Calculated properties

CoAgCu3 (I4mm), -0.8% biaxial strain in the (001) plane by PBEsol => electronic DOS in a window of about ±0.2 eV centered on the Fermi energy 0.662 states/eV per atom, DOS spin polarization near EF -58.69 %, highest spin magnetic moment among all atomic sites 1.577 Bohr magnetons, strain energy 0.798 meV atom⁻¹, average in-plane stress (σxx + σyy)/2 (tensile > 0) -1.305 GPa
Ca2SnPBr3 (P4/mmm), +1.5% [100] uniaxial strain by AM05 => electronic DOS in a window of about ±0.2 eV centered on the Fermi energy 0.125 states/eV per atom
Ge (germanium) (I4/mmm) by r2SCAN => electronic DOS in a window of about ±0.2 eV centered on the Fermi energy 0.426 states/eV per atom, avg. Fermi velocity vF 17.10 10⁵ m/s
Zn4ZrP2As2 (P4/mmm), +2% biaxial strain in the (001) plane, other dimensions held by PBE => electronic DOS in a window of about ±0.2 eV centered on the Fermi energy 0.162 states/eV per atom
Ti3NiPd2Ge3 (Amm2) by AM05 => electronic DOS in a window of about ±0.2 eV centered on the Fermi energy 0.557 states/eV per atom
TiWN2 (P-6m2), on the lattice of HfWN2 by r2SCAN => electronic DOS in a window of about ±0.2 eV centered on the Fermi energy 0.099 states/eV per atom
ordered KAl1.5Ga1.5 (R3m) by PBEsol => electronic DOS in a window of about ±0.2 eV centered on the Fermi energy 0.266 states/eV per atom
LaNi2Ge2 (I4/mmm), -1% [001] uniaxial strain by LDA => electronic DOS in a window of about ±0.2 eV centered on the Fermi energy 0.754 states/eV per atom
TaMoC2 (P-6m2) by PBEsol => electronic DOS in a window of about ±0.2 eV centered on the Fermi energy 0.433 states/eV per atom, avg. Fermi velocity vF 5.798 10⁵ m/s
Sr2TiNbO6 (P4/mmm), +2.4% [001] uniaxial strain by rVV10 => electronic DOS in a window of about ±0.2 eV centered on the Fermi energy 0.201 states/eV per atom
rock-salt carborundum by revPBE => electronic DOS in a window of about ±0.2 eV centered on the Fermi energy 0.144 states/eV per atom
Al3Pt2 (P-3m1) by PBE => electronic DOS in a window of about ±0.2 eV centered on the Fermi energy 0.176 states/eV per atom
Ru3CoAl6 (P3m1) by PBEsol => electronic DOS in a window of about ±0.2 eV centered on the Fermi energy 0.507 states/eV per atom
ZrV2W3 (Cmmm), constrained to the TaV2W3 lattice by LDA (VWN) => electronic DOS in a window of about ±0.2 eV centered on the Fermi energy 0.862 states/eV per atom
Hf4NbN5 (I4/mmm) by LDA (remark: doubtful) => electronic DOS in a window of about ±0.2 eV centered on the Fermi energy 0.328 states/eV per atom
Mn3Co (Cmmm) by PBE (remark: doubtful) => electronic DOS in a window of about ±0.2 eV centered on the Fermi energy 1.618 states/eV per atom, avg. Fermi velocity vF 2.245 10⁵ m/s, DOS spin polarization near EF -1.83 %, highest spin magnetic moment among all atomic sites 1.587 Bohr magnetons
Nb5C2N3 (R-3m), +3% biaxial strain in the (10-10) plane by r2SCAN => electronic DOS in a window of about ±0.2 eV centered on the Fermi energy 0.388 states/eV per atom
Ge5C3 (Pm) by PBE => electronic DOS in a window of about ±0.2 eV centered on the Fermi energy 0.107 states/eV per atom
HfTa2WC4 (R3m) by r²SCAN+rVV10 => electronic DOS in a window of about ±0.2 eV centered on the Fermi energy 0.293 states/eV per atom
TaMoS3Se (P3m1) by PBE+D3(BJ) => electronic DOS in a window of about ±0.2 eV centered on the Fermi energy 0.428 states/eV per atom
KTiOTe (Pmm2), (010) in-plane biaxial strain of +1% by PBE => electronic DOS in a window of about ±0.2 eV centered on the Fermi energy 0.564 states/eV per atom, avg. Fermi velocity vF 1.827 10⁵ m/s, DOS spin polarization near EF 81.81 %, highest spin magnetic moment among all atomic sites 0.895 Bohr magnetons, strain energy 1.132 meV atom⁻¹, average in-plane stress (σxx + σyy)/2 (tensile > 0) 0.673 GPa
FeCrO4 (ferrous chromate), ultrathin sheet by RPBE => electronic DOS in a window of about ±0.2 eV centered on the Fermi energy 1.046 states/eV per atom, DOS spin polarization near EF -20.62 %, highest spin magnetic moment among all atomic sites 1.827 Bohr magnetons
Fe2PtNi (Cmmm) by r2SCAN => electronic DOS in a window of about ±0.2 eV centered on the Fermi energy 0.576 states/eV per atom, avg. Fermi velocity vF 4.909 10⁵ m/s, DOS spin polarization near EF -52.05 %, highest spin magnetic moment among all atomic sites 3.008 Bohr magnetons
TaPtS4 (P2/m), at a pressure of 2 GPa by rSCAN => electronic DOS in a window of about ±0.2 eV centered on the Fermi energy 0.560 states/eV per atom